Simulation summary

H/Si(110) surface, H-covered everywhere but the reaction site, reaction SnH4(g) → SnH3* + H* (dissociative adsorption) at two bonded surface atoms (bare Si and bare Si), 1.25 nm² cell by transition-state theory on HSE06-D3(BJ)//r²SCAN+rVV10 (remark: r2SCAN+rVV10 missed its lab check on barriers) → log10 of the rate constant of crossing the barrier in s⁻¹ (from the adsorbed state, 400 °C) 11.5, log10 of the rate constant of crossing the barrier in s⁻¹ (from the adsorbed state, 600 °C) 11.6, log10 of the rate constant of crossing the barrier in s⁻¹ (from the adsorbed state, 800 °C) 11.7, log10 of the rate constant of crossing the barrier in s⁻¹ (from the adsorbed state, 1000 °C) 11.8